DFT results

ordered MoSi0.75Ge0.25 (C2/m) was studied in HSE, where its electronic density of states near the Fermi level (within about 0.2 eV) equals 0.501 states/eV per atom.
Within rSCAN, ZrCu2Zn (Fm-3m) is found to have an electronic density of states near the Fermi level (within about 0.2 eV) of 0.323 states/eV per atom and a mean Fermi velocity ⟨v_F⟩ of 5.838 10⁵ m/s.